Computed values

DFT-HSE06 predicts that the (110) face of tetragonal FeNiZn2 in P4/mmm, #123 (3.7 Å film) (remark: doubtful) has a spin polarization near the Fermi level of 28.74 %.
r²SCAN+SOC predicts that a sheet of W2ReMoS6Se2 (remark: doubtful) has a work function Φ of 4.53 eV.
PET-OMat-S (machine-learned potential) gives NiAgCu2Al6 in P3m1 (remark: without LO-TO splitting) a top zone-centre optical mode of 353 cm⁻¹.
DFT-PBEsol predicts that rhombohedral ZnInAsSe in R3m, #160 has a compression modulus of 58 GPa.